r2SCAN run on NbWAl (P-6m2) finished: electronic density of states at the Fermi level N(E_F) = 0.630 states/eV per atom, average Fermi velocity = 4.569 10⁵ m/s